DFT results

| Crystal | System | Theory | ¹⁷O hyperfine coupling (Axx + Ayy + Azz)/3 [MHz] | ¹⁷O dipolar hyperfine coupling T (A∥ = a_iso + 2T) [MHz] | ¹⁷O nuclear quadrupole coupling e²Qq/h [MHz] | Asymmetry parameter of the electric-field-gradient (EFG) tensor | Atomic spin population (Voronoi partitioning) [electrons] | s-orbital spin population in the atom's PAW sphere [electrons] |
|---|---|---|---|---|---|---|---|---|
| monoclinic hafnium dioxide | In_Hf–C_O pair, charge 0, spin 1/2, on the O site with 3 Hf at a mean 2.08 Å, about C1 symmetry, nucleus: O with 1 C at 1.45 Å and 2 Hf at 2.13 to 2.15 Å, 1.45 Å from the atom with the most spin | HSE06 hybrid DFT | -7.43 | -11.7 | -8.10 | 0.81 | 0.069 | 0.001 |